single In impurity atom in low-density glassy SiO2, charge +1, mean over cells
functional: r²SCAN
remark: the glass is a bond-switching model
q_Bader(In) at the migration saddle: 0.92 e
transition-state total magnetic moment for migration: 0 μB
nearest-neighbour distance of In at the migration saddle point: 2.60 Å
E_strain of the glass (transition state of migration): 0.29 eV

amorphous In-Ga-Zn-O (In:Ga:Zn = 3:1:2), Zn atom (bonded to 4 O; 3.82 Å from the defect) at interstitial H (charge -1; as a hydroxyl; nearest metals In at 2.6 Å, In at 2.6 Å, Ga at 2.7 Å, Zn at 2.8 Å and In at 3.1 Å)
functional: r²SCAN
remark: not checked against measurements; a learned potential made the glass; it may ionize in a larger cell; metals trap two of the electrons, and in HSE06 such forms are almost never as stable as charge +1; without the cell's charged background, about 0.2 eV higher per unit of positive charge; with the core hole its sign may differ
initial-state Zn 1s binding energy relative to the average for zinc in the defect-free film: -0.34 eV
defect-induced initial-state shift in the Zn 1s binding energy of the same atom: -0.02 eV

isolated neutral K–Kr diatomic system, lowest electronic state found, spin-unrestricted
functional: scalar-relativistic r2SCAN
⟨S²⟩ value at R = 1.2 Å: 0.78
⟨S²⟩ value at R = 1.3 Å: 0.88
⟨S²⟩ value at R = 1.4 Å: 0.76
⟨S²⟩ value at R = 1.5 Å: 0.75
⟨S²⟩ value at R = 1.6 Å: 0.75
⟨S²⟩ value at R = 1.8 Å: 0.75

reaction Al(CH3CH(CH2)CH3)Cl* → Al(CH3CH(CH2)CH3)* + Cl* on Al-terminated θ-CuAl2(001)
functional: RPBE//rev-vdW-DF2
energy barrier for the surface reaction from the adsorbed initial state: 0.38 eV

surface reaction RhCl2_ads → RhCl_ads + Cl_ads on Rh(211) with 5.6 × 10¹⁴ cm⁻² of preadsorbed CO, 1.07 nm² cell
functional: r2SCAN+rVV10//rev-vdW-DF2
remark: this method puts whole depositions too far uphill; the slab's lower magnetic state isn't used
energy of reaction with all species adsorbed separately: -0.04 eV

peroxide defect formed by hole self-trapping (charge state +2) in a-InGaZnO4, charge +2, as a peroxide ion, with O bonded to Ga at 2.02 Å, In at 2.15 Å, In at 2.36 Å, and O bonded to In at 2.22 Å, In at 2.25 Å
functional: r²SCAN
remark: a learned potential made the glass
r(O–O): 1.504 Å
highest local vibrational mode frequency of the defect (harmonic, frozen host): 839 1/cm
mean q_Bader of that O: -0.71 e

fluorinated alpha-Al2O3(0001), 15.3 F/nm², reaction Al* + 3 F* + 2 Hacnac(g) → Al vacancy + AlF(acnac)2(g) + 2 HF(g) (acnac = 4-iminopent-2-en-2-olate) at a top Al atom (originally bonded to 3 O and 3 F), 1.37 nm² cell
functional: rev-vdW-DF2//r2SCAN+rVV10
remark: r2SCAN+rVV10 missed its lab check on which materials etch
overall reaction energy, normalized per atom removed: 3.32 eV

O2 as a molecular interstitial in an amorphous oxide with cation composition In:Ga = 2:1, charge 0, as a triplet O2 molecule, with O bonded to In at 2.62 Å, and O bonded to no metal
functional: r²SCAN
remark: a learned potential made the glass
r(O–O): 1.215 Å
highest local vibrational mode frequency of the defect (harmonic, frozen host): 1486 1/cm
mean q_Bader of that O: -0.07 e

C at the Mo(110)/TaN(0001) coincidence interface with N-terminated WC-type TaN, one solute atom per 1.05 nm², matched at 15:14 surface cells, rotated by 0.4°, TaN strained by 1.4% and -0.7%
functional: GGA-PBEsol
remark: the same calculation in r2SCAN missed its lab check; an idealized interface, with no sites tried inside the TaN; the fracture surfaces are metastable
Rice-Wang change in work of separation per solute atom, solute on the Mo fracture surface (negative if embrittling): 0.09 eV

gaseous TiCl(OMe), name: chloro(methoxo)titanium
functional: ωB97M-V//ωB97X-D3(BJ)
Ti 3d character of the orbital vacated on vertical ionization: 52 %
Ti 4s character of the orbital vacated on vertical ionization: 43 %
hole-orbital RMS radius (vertical ionisation): 1.5 Å

reaction SiI* + H* → HI* + Si* on Si-terminated tetragonal WSi2(112)
functional: harmonic transition-state theory on rev-vdW-DF2
remark: this method missed its lab check on barriers; only an estimate, as no saddle converged
base-10 logarithm of the per-site forward rate constant in s⁻¹ at 200 °C and unit coverages: -0.2
base-10 logarithm of the per-site forward rate constant in s⁻¹ at 300 °C and unit coverages: 2.4
base-10 logarithm of the per-site forward rate constant in s⁻¹ at 400 °C and unit coverages: 4.2
log10 of the reverse reaction rate per site in s⁻¹ at unit coverages and 300 °C: 12.5

substitutional F at the Ru site 2.2 Å below the Ru/Si-terminated (110) surface of CsCl-type RuSi, F relaxes off the site
functional: BEEF-vdW on rescaled rev-vdW-DF2 geometries
remark: the same calculation in rev-vdW-DF2 missed its lab check on pure metals; metastable, as the impurity lies over 1 eV lower away from the site
F-for-Ru substitutional energy with μ(F) = E(HF, gas) − ½E(H2, gas) and μ(Ru) = E(solid Ru) per atom: 3.74 eV
energy of the impurity at this site relative to the same kind of site 4.2 Å deep (negative means more stable here): -0.56 eV